With rigid-ion Morse (force field), we obtain for SnSiO4 (Cmmm) (-0.75% biaxial strain in the (010) plane) an average volume per atom of 10.0 Å3/atom.
Calculations on Al2AsPO8 (P222) (-2.4% biaxial strain in the (100) plane, other dimensions held) with PBE+D3(BJ) yield a reciprocal of the direction-averaged inverse hole effective mass of 4.445 m₀, a strain-induced change in total energy of 6.939 meV/atom and a mean biaxial stress (tension positive) of -2.907 GPa.